DFT results

(11-20) ordered Cd0.75Zn0.25S surface (space group R3m, No. 160), 6.0 Å film | PBEsol | CBM depth below vacuum: 4.04 eV
hexagonal close-packed Al, Sn_Al center, 1 in 48 | PBEsol | density of states within about 0.4 eV of the Fermi energy: 0.451 states/eV per atom
ordered Ta0.125Nb0.875 (space group I4/mmm, No. 139), V_Ta^0 center, 32-atom cell, Ta-rich | HSE06 (remark: doubtful: it includes the strain energy of another functional's geometry) | formation energy: 3.14 eV
CuTlSe (space group P4/nmm, No. 129), sheet, 2 layers | r2SCAN+rVV10 (remark: doubtful: two programs disagree under rev-vdW-DF2) | thickness between the outermost atoms: 14.36 Å | mean interlayer d-spacing: 8.479 Å
ordered Ga0.625Al0.375Sb (space group Amm2, No. 38), B_Al center (site 2 of 2), 1 in 6 | r²SCAN | lattice constant a: 4.314 Å | b: 17.22 Å | c lattice constant: 12.17 Å | mean dopant-site bond length (CN = 4): 2.366 Å | relative change in volume per atom: -2.808 %
AgRaSF (space group P4/nmm, No. 129) | PET-MAD-S 1.6 (machine-learned potential) (remark: without LO-TO splitting) | highest Γ-point phonon frequency: 270 1/cm
ordered Mg0.5Cd0.25Hg0.25Te (space group I-4, No. 82) | TASK | calculated largest energy gap near the Fermi level: 2.288 eV | calculated E_gap (HOMO-LUMO): 2.288 eV
(11-20) IrRbTe2 surface (space group R-3m, No. 166), 6.2 Å film | r²SCAN | E_surf: 0.58 J/m^2
(010) Mo3TaTi surface (space group Fmm2, No. 42), 9.1 Å film | r2SCAN+SOC (remark: doubtful: it includes the strain energy of another functional's geometry) | E_surf: 2.62 J/m^2
Ag2CuSnS4 (space group I-4), neutral O interstitial, 32-atom cell | optPBE-vdW | density of states within about 0.4 eV of the Fermi energy: 0.545 states/eV per atom
Fe3MgC (space group Pm-3m, No. 221), V_Mg^0 center, 35-atom cell | PBEsol+DMFT | maximum dynamically screened moment of a d shell in the paramagnetic state: 1.162 μ_B | maximum instantaneous local moment of a d shell: 2.012 μ_B
(10-10) rhombohedral CaC6 surface, 3.7 Å film | PET-MAD-S 1.6 (machine-learned potential) | E_surf: 2.25 J/m^2
ordered Mg0.5Zn0.5Al2O4 (space group R3m, No. 160) | HSE06 | calculated largest energy gap near the Fermi level: 5.302 eV | calculated E_gap (HOMO-LUMO): 5.302 eV
HfTiGaC (space group P-3m1), B substituting for C (next to 6 Ti), 1 in 8 | PBEsol | density of states within about 0.4 eV of the Fermi energy: 0.397 states/eV per atom
Ga2Ag2S3O (space group C2, No. 5) | r²SCAN | volume: 19.2 Å3/atom
ordered GeS0.125Se0.875 (space group Cm, No. 8), Bi_Se center (site 1 of 5), 1 in 14 | rVV10 | ΔE_sub: 1.85 eV
V2TaN (space group C2/m, No. 12) | PBEsol+DMFT | maximum dynamically screened moment of a d shell in the paramagnetic state: 0.177 μ_B | maximum instantaneous local moment of a d shell: 1.806 μ_B | quasiparticle mass renormalization: 1.250
SrMg2Zn2O5 (space group C2/m) | MACE-MPA-0 (machine-learned potential) (remark: doubtful: the cell and its end members may not have kept one structure) | alloy formation enthalpy from the C2/m parent compounds SrMg4O5 and SrZn4O5: -27.13 meV per atom
(100) Pt2Mo surface (space group Immm, No. 71), 9.6 Å film | vdW-DF3-opt1 | calculated band gap: 0.00 eV
beta-MnO2 (space group P4_2/mnm, No. 136), Cr_Mn center, 1 in 8 | r²SCAN | lattice constant a: 4.387 Å | c lattice constant: 2.865 Å | mean dopant-site bond length (CN = 6): 1.891 Å | relative change in volume per atom: 0.298 %
Sn2CaO3 (space group Pnma, No. 62), sheet, 2 layers | TPSS | calculated band gap: 1.83 eV
Al2W3Ta3 (space group R32, No. 155) | PET-OMAD-S (machine-learned potential) | bulk modulus B: 205 GPa
(110) Li2SiO3 surface (space group Cmc2_1, No. 36), 4.7 Å film | PBE0@PBE | ionisation energy: 7.31 eV
CuSrGe (space group P-6m2, No. 187) | v2-sregTM (remark: doubtful) | density of states within about 0.4 eV of the Fermi energy: 0.550 states/eV per atom
Pt2Ag2Ta (space group Cm, No. 8) | r²SCAN | ΔE_f: -0.26 eV atom⁻¹
(110) Rh3Nb2Mg surface (space group P4/mmm, No. 123), 8.2 Å film | r²SCAN | work function: 4.42 eV
Ta5Mo (space group C2/m) | LDA | density of states within about 0.2 eV of the Fermi energy: 1.135 states/eV per atom
AlZnMg6 (space group C2/m, No. 12), Sn_Zn center, 1 in 4 | r²SCAN | lattice constant a: 6.136 Å | b: 6.160 Å | c lattice constant: 9.245 Å | mean dopant-site bond length (CN = 12): 3.062 Å | relative change in volume per atom: 1.936 %
Ti4SiC2S (space group P-6m2, No. 187) | HSE06 | density of states within about 0.4 eV of the Fermi energy: 0.271 states/eV per atom
Au2Ca2Ba (space group I4/mmm, No. 139), Cd_Au center, 1 in 10 | PBEsol | ΔE_sub: 1.07 eV
Au3F8 (space group P2_1/c, No. 14), O_F center (site 1 of 4), 3.12% O | optB88-vdW | density of states within about 0.4 eV of the Fermi energy: 0.274 states/eV per atom
(110) ordered In0.2Ga0.4Al0.4N surface (space group I4mm, No. 107), 4.3 Å film | r²SCAN | ionisation energy: 4.42 eV